With vdW-DF2, we obtain for tetragonal NiPtAl2 (space group P4/mmm) (+1.5% shear strain between [100] and [001]) a DOS near EF (about ±0.2 eV) of 0.430 states/eV per atom, a mean Fermi speed of 6.669 10⁵ m/s, a ΔE vs. the undeformed cell of 0.688 meV per atom and a τ of 1.027 GPa.